DFT results

Ru₃Cu in Pmmm, #47 by PBEsol -> D(E) averaged from about 0.2 eV below to about 0.2 eV above E_F 1.084 states/eV per atom, average electron speed at the Fermi level 3.629 10⁵ m/s, G_H 152.4 GPa, modulus of elasticity (Hill average) 390.3 GPa, Drude plasma energy ħω_p averaged over directions 6.376 eV, directionally averaged resistivity–mean free path product 5.700 10⁻¹⁶ Ω m²
CoGaS in Pmn2₁, #31 by HSE06 (remark: doubtful) -> computed minimum vertical band gap 0.488 eV
Sn₂SSe₃ in P3̄m1, #164, at the lattice parameters of Pt₂SSe₃ by rVV10 (remark: without LO-TO splitting) -> highest-frequency Γ mode without LO–TO splitting 284 cm-1
NbVRu in I4mm, #107 by PBEsol -> D(E) averaged from about 0.2 eV below to about 0.2 eV above E_F 0.848 states/eV per atom, average electron speed at the Fermi level 4.089 10⁵ m/s, G_H 86.09 GPa, modulus of elasticity (Hill average) 230.8 GPa, single-crystal elastic constant C11 361.9 GPa, single-crystal elastic constant C12 196.4 GPa
Ag₂Rh₅ in I4/mmm, #139 by r2SCAN -> wavenumber of the lowest-lying optical phonon at the Brillouin zone centre (negative if imaginary) 65.90 cm-1
Ti₂GeSi₃ in C2, #5 by SG4 (remark: doubtful: it includes the strain energy of another functional's geometry) -> formation enthalpy -0.7 eV/atom
Ti₆In₂N in P3̄m1, #164, at the lattice parameters of Ti₆Al₂N by r2SCAN -> mean nearest-neighbor separation 2.237 Å, average distance from the In site to its 12 nearest neighbors 2.890 Å
Cs2Au2ZrS3Se in P1 by HSE06 -> computed minimum vertical band gap 2.514 eV
molybdenum dinitride in P6̄m2, #187, (0001) biaxial strain, ε = -3% by r2SCAN (remark: doubtful: two programs disagree under PBEsol) -> c-axis lattice thermal conductivity at 300 K 247.6 W/m-K
Ba₄AuGa in P4/mmm, #123 by SG4 (remark: doubtful) -> D(E) averaged from about 0.2 eV below to about 0.2 eV above E_F 1.043 states/eV per atom
SrFe₂O₆ in P3̄1m, #162 by r2SCAN (remark: not the ground state; doubtful) -> CBM effective mass 1.85 m0
CrCl3 in R-3c, on the lattice of MoCl3 by HSE06 -> wavenumber of the lowest-lying optical phonon at the Brillouin zone centre (negative if imaginary) 99.57 cm-1
LaSc₅O₉ in Cm, #8 by r2SCAN -> volume 12 Å³/atom
Ga₅AlAs₄Sb₂ in P3m1, #156 by CAM-B3LYP+SOC -> computed minimum vertical band gap 2.522 eV
LaGaCO in R-3m by PBEsol -> directional harmonic mean hole mass ⟨1/m_h*⟩⁻¹ 0.917 m0, G_H 70.85 GPa, modulus of elasticity (Hill average) 180.5 GPa, single-crystal elastic constant C11 224.1 GPa, single-crystal elastic constant C12 80.13 GPa
CaMnCr₄Se₈ in F4̄3m, #216, +1% axial strain in the [111] direction by PBEsol -> total magnetic moment per atom 1.2 μB per atom
zirconium dioxide in Pca2₁, #29, applied [001]–[010] shear of +2.4% by r2SCAN -> static relative permittivity 26 [experiment: unstrained ZrO2 (phase not stated): static permittivity 25]
BaSrMg2 in P4/mmm by PBEsol (remark: without LO-TO splitting) -> highest-frequency Γ mode without LO–TO splitting 165 cm-1
ZnAgAl2 in P4/mmm by r2SCAN -> D(E) averaged from about 0.2 eV below to about 0.2 eV above E_F 0.312 states/eV per atom, Drude plasma energy ħω_p averaged over directions 9.854 eV, unscreened plasma energy in the basal plane 10.29 eV, c-axis unscreened plasma energy 8.929 eV, directionally averaged resistivity–mean free path product 6.944 10⁻¹⁶ Ω m², ρλ perpendicular to the c-axis 6.389 10⁻¹⁶ Ω m²
Cd2HgMgTe4 in Pmm2 by PBEsol -> compression modulus 40 GPa
CdHg₃ZnSTe₄ in Cm, #8 by PBEsol -> highest Γ-point phonon frequency of the simulation cell 282.0 cm-1, formation energy referenced to the Cm phases of Cd₄ZnSTe₄ and Hg₄ZnSTe₄ -8.968 meV per atom
PtAg3 in Pm-3m by HSE06 (remark: without LO-TO splitting) -> highest-frequency Γ mode without LO–TO splitting 173 cm-1
zinc germanium arsenide in Pna2₁, #33 by revPBE0 -> computed energy band gap 1.8 eV [experiment: ZnGeAs2 (chalcopyrite, I-42d): band gap 1.15 eV (at Γ)]
AuCrO₂ in Cmcm, #63 by PBEsol -> aggregate shear-wave velocity V_S 2.319 km/s, θ_D^el 343.7 K